Calculated properties

* Sc3Fe8Ga (R3m): DFT (PBEsol) E_f -0.27 eV atom⁻¹
* trigonal K3Cl2I(11-20) (P-3m1), 9.2 Å film: HLE16 ionization potential (IP) 6.29 eV
* Ta4ScV7 (C2221), middle pair: TPSS (remark: doubtful: it includes the strain energy of another functional's geometry) E(pair) − E(isolated defects) -0.305 eV
* tetragonal Pd2Mg4Sr (P4_2/mnm), nickel atom occupying a palladium lattice site (NiPd), 1 in 8: DFT (r2SCAN) density of states within about 0.4 eV of the Fermi energy 0.411 states/eV per atom
* monoclinic LaKGeSe4 (P2_1), neutral selenium vacancy defect (VSe) (site 2 of 4), 28-atom cell: vdW-DF-C09 calculated largest spacing between adjacent energy levels near the Fermi level 1.605 eV, calculated E_gap (HOMO-LUMO) 1.605 eV
* InGaSe2 (Pmma), Tl substituting for In, 1 in 8: r2SCAN+D3(BJ) length of lattice vector a 16.69 Å, unit cell dimension b 3.892 Å, unit cell dimension c 6.781 Å, mean distance between the dopant and its 4 nearest neighbours 2.726 Å, relative change in mean atomic volume 0.384 %
* CsRbLiDyBr6 (Pmmm): PET-OMat-S (machine-learned potential) average volume per atom 35.3 Å^3/atom
* tetragonal InTiY2N (P4/mmm): SevenNet-0 (machine-learned potential) B_0 101 GPa
* orthorhombic MoTi2C3 (Pnma), tantalum atom occupying a titanium lattice site (TaTi) (site 1 of 2), 1 in 16: DFT (PBEsol) substitutional energy 0.59 eV
* rhombohedral Zn3Mg2S3Te2(11-20) (R3m), 8.2 Å film: hybrid DFT (HSE06) electron affinity χ 3.06 eV
* tetragonal Zn2Pt3V(101) (P4/mmm), 10.7 Å film: MACE-MPA-0 (machine-learned potential) (remark: doubtful: the cell, or its vacuum, may be too small for this result) surface formation energy 1.67 J m⁻²
* monoclinic CoCuBaF6(100) (C2), 8.4 Å film: DFT (PBEsol) ionization potential (IP) 5.66 eV